Within rev-vdW-DF2, c-C(CCH)CHCHCHCHCH/Mo(110) is found to have a closest C(ads)–Mo(surf) contact of 2.10 angstrom and a largest C-C bond length inside the adsorbate of 1.48 angstrom.